With SevenNet-l3i5 (machine-learned potential), we obtain for ScRuFe2O6 [R3] (+2.25% shear strain between [0001] and [11-20]) a strain energy per atom of 0.841 meV per atom and a τ_shear of 1.061 GPa.
With PET-OMat-S (machine-learned potential), we obtain for wurtzite AlN [P63mc] a bulk elastic modulus of 189 GPa. Experiment gives it a bulk modulus of 202 GPa (wurtzite).
Calculations on VInPb₂O₆ [Pmm2, #25] with rev-vdW-DF2 yield a V/N of 15 Å3/atom.
With PBE, we obtain for CrZrNbN₃ [I4mm, #107] (remark: not the ground state) a density ρ of 7.087 g/cc, a mean nearest-neighbor separation of 2.087 Å, a length of lattice vector a of 3.145 Å, a unit-cell parameter c of 13.18 Å and an avg. NN distance at the Nb site (6 neighbors) of 2.221 Å.
With PBEsol, we obtain for NaCl-type cerium monoxide ((111) in-plane biaxial strain of -1.5%) a mean Fermi speed of 1.971 10⁵ m/s, a strain energy per atom of 5.605 meV per atom and a mean in-plane stress (negative in compression) of -3.678 GPa.
With PBE, we obtain for RuCoSi₂ [P4mm, #99] (pressurized to 12 GPa) a ΔV/V of -5.143 %.
Calculations on ordered CuIn₀.₅Ga₀.₅O₂ [P-3m1, #164] with SevenNet-l3i5 (machine-learned potential) yield a minimum optical phonon frequency ω_min at the Γ point (imaginary modes negative) of 46.77 1/cm.
With PBE, we obtain for LiAgO [I4/mmm] a minimum optical phonon frequency ω_min at the Γ point (imaginary modes negative) of 68.99 1/cm.